First-principles data

the reaction RuO(EtCp)* → RuO* + (EtCp)* on Ru(10-11)
functional: harmonic transition-state theory on RPBE//rev-vdW-DF2
remark: DFT didn't follow the whole path
log₁₀ of the forward rate constant k$_f$ (s⁻¹) at 200 °C: -7.1
log₁₀ of the forward rate constant k$_f$ (s⁻¹) at 300 °C: -3.8
log₁₀ of the forward rate constant k$_f$ (s⁻¹) at 400 °C: -1.5
log10 k$_b$ (s⁻¹ per site, unit coverages) at 300 °C: -0.4

Si$_3$N$_4$(0001) (beta phase) with surface concentrations of 6.0 × 10¹⁴ F/cm² and 6.0 × 10¹⁴ NH/cm², etch step (*N)2SiF2 + Cl(g) → (*N)SiClF2 + *N• (Cl• breaking the Si-N back bond, from the Si side; once the site has reacted with 1 HF; the site also has a dative bond to *NH2), 1.50 nm^2 surface supercell
functional: HSE06-D3(BJ)//r2SCAN+rVV10 with a CCSD(T) cluster correction
remark: this method missed its lab check on barriers; any barrier to the etchant's arrival is left out; semilocal DFT tends to lower or remove radicals' barriers; the saddle covers only a later part of the step; the saddle may be that of another motion; without the halogen atom's spin-orbit coupling
transition state energy with respect to the separated reactants: 0.28 eV

amorphous multicomponent oxide with In, Ga and Zn cations in a mole ratio of 10:1:1, O atom (bonded to 3 In; 1.79 Å from the defect) at interstitial H (charge +1; as a hydroxyl; nearest metals Zn at 2.5 Å, In at 2.8 Å, In at 2.9 Å, In at 3.0 Å and In at 3.0 Å)
functional: r2SCAN
remark: not checked against measurements; a learned potential made the glass; the structure isn't a minimum in HSE06; includes a lasting rearrangement of the glass; without the cell's charged background, about 0.2 eV higher per unit of positive charge; with the core hole its sign may differ
O 1s binding energy shift in the initial-state approximation, relative to the O mean in the pristine film: 0.03 eV
initial-state O 1s core-level binding energy shift relative to the same atom in the defect-free structure: 0.20 eV

amorphous Ga-Zn-O with Ga:Zn = 1:2, O atom (neighbours Ga at 1.83 Å (which has 4 O), Ga at 1.83 Å (4 O), Ga at 2.08 Å (5 O)), quenched, defect-free, sample ID 1, 1 eV broadening applied, energy calibrant: measured ZnO peak
functional: LAK with a full core hole on r2SCAN geometries
remark: such values missed their lab check; a learned potential made the glass
O K-edge onset energy (σ = 0.25 Mb): 532.48 eV
normalized first moment of the O K-edge XAS spectrum over 528–548 eV: 538.67 eV
O K-edge XAS peak position (1st of 3 peaks): 534.8 eV
E$_{peak}$ (O K-edge XAS, 2nd of 3 peaks): 538.6 eV
O K-edge XAS peak energy E$_{peak}$ (3rd of 3): 541.9 eV

reaction Ta(CH3)3Cl2(g) + H2(g) + NH3(g) → TaN(s) + 3 CH4(g) + 2 HCl(g)
functional: optB88-vdW//rev-vdW-DF2
remark: this method missed its lab check, putting depositions too far uphill
reaction energy from total electronic energies: -2.50 eV
ΔG$_{rxn}$ (200 °C, each gas at 1 bar): -3.40 eV
ΔG$_{rxn}$ (300 °C, each gas at 1 bar): -3.57 eV
ΔG$_{rxn}$ (400 °C, each gas at 1 bar): -3.74 eV

the reaction Rh(CH2CHCH2)(CO)2* + O* → Rh(CO)2* + CH2CHCH2O* on Rh(111)
functional: harmonic transition-state theory on optB88-vdW//rev-vdW-DF2
remark: the same calculation in rev-vdW-DF2 missed its lab check on barriers; a ligand is bound by another atom than usual; the saddle is only one stage's, and another may be higher; DFT didn't follow the whole path
log10 k$_b$ (s⁻¹ per site, unit coverages) at 300 °C: 5.9

one Ti adatom at the triangular-microfaceted B step of the Os(0001) surface
functional: transition-state theory on RPBE with r2SCAN+rVV10's prefactor
remark: the same calculation in r2SCAN+rVV10 missed its lab check on barriers
per-path rate constant for interlayer hopping down the step at 25 °C: 0.66 s⁻¹
per-path rate constant for interlayer hopping down the step at 100 °C: 250 s⁻¹
per-path rate constant for interlayer hopping down the step at 250 °C: 220000 s⁻¹
per-path rate constant for interlayer hopping down the step at 400 °C: 9.2e+06 s⁻¹

first transition state in the aqueous acid hydrolysis of the Si-O bond of Si(OSiH$_3$)F$_2$-OSiH$_3$ (a cluster model of SiO$_2$) with H$_3$O⁺, 4 further explicit waters, etchant at 1 mol/L, associative path; at this point: Si-O forms
functional: ωB97M-V/SMD//B3LYP-D4
Wiberg index of the scissile Si–O bond to the leaving group: 0.71
IAO atomic charge at the Si centre: 2.01 e
net atomic charge of the leaving O from IAO population analysis: -1.00 e
Wiberg bond order of the Si–O bond being formed: 0.21

Mg on Ga's site near the interface of SiO2 on the polar faces of GaN, 3.5 Å into the GaN from interface 1, the Ga face, (0001), of GaN against SiO2
functional: HSE06
remark: one site in one model; shallow levels aren't counted
stable charge state for E$_F$ from E$_V$ to E$_C$ in GaN: -1 e

reaction Hf(NH3)Cp2Cl* → Hf(NH3)Cp2* + Cl* on Hf/N-terminated HfN(100)
functional: harmonic transition-state theory on r2SCAN+rVV10//rev-vdW-DF2
remark: the same calculation in rev-vdW-DF2 missed its lab check on barriers
log₁₀ of the forward rate constant k$_f$ (s⁻¹) at 200 °C: 7.9
log₁₀ of the forward rate constant k$_f$ (s⁻¹) at 300 °C: 8.8
log₁₀ of the forward rate constant k$_f$ (s⁻¹) at 400 °C: 9.4
log10 k$_b$ (s⁻¹ per site, unit coverages) at 300 °C: -3.9

α-cristobalite SiO$_2$(101) slab bearing 4.9 single silanols (≡Si-OH) per square nanometer of surface, band of the antisymmetric deformation of CH3 bonded to Si (6 modes per cell) at the reacting site before the step O-SiMe3* + SiH2Cl2 → O-SiH2Cl* + SiMe3Cl (earlier: SiMe3(NMe2) binds at O-H and loses NMe2 as HNMe2), supercell cross-section 1.6 nm²
functional: PBEsol
remark: not checked against measurements; rough, from few k-points
in-plane infrared intensity I$_x$ + I$_y$ per cell: 6.0 km/mol

As dangling bond with mixed Al/Ga/In back bonds (one of each) near the As-terminated In$_{0.5}$Ga$_{0.5}$As(001)/Al$_2$O$_3$ interface, 1.0 Å into the In0.5Ga0.5As from interface 2, the lower As-terminated (001) face of In0.5Ga0.5As against Al2O3, total charge 0, reaction: As-H + NH3 → As-NH2 + H2
functional: HSE06
remark: one path at one site in one model; an end point may not be fully relaxed; more than one step, with one saddle converged; the path dips below its end; not checked against measurements
reverse barrier: 0.83 eV